Calculated properties

| Formula | Symmetry | System | Method | Remark | Result |
|---|---|---|---|---|---|
| GeGa₂Se₄ | - | 2D slab | r²SCAN | - | density of states within about 0.2 eV of the Fermi level 0.200 states/eV per atom |
| Hf₃Pt₂FeAl₃ | No. 189 | - | HSE06 | doubtful | density of states within about 0.2 eV of the Fermi level 0.342 states/eV per atom |
| W₄IrPt₃ | No. 42 | +1.6% uniaxial strain along [010] | r²SCAN | - | density of states within about 0.2 eV of the Fermi level 0.522 states/eV per atom; energy relative to the unstrained cell 6.672 meV/atom; uniaxial stress, positive in tension 8.666 GPa |
| NbWMo₂ | No. 225 | - | HSE06 | - | density of states within about 0.2 eV of the Fermi level 0.386 states/eV per atom; mean Fermi velocity 8.743 10⁵ m/s |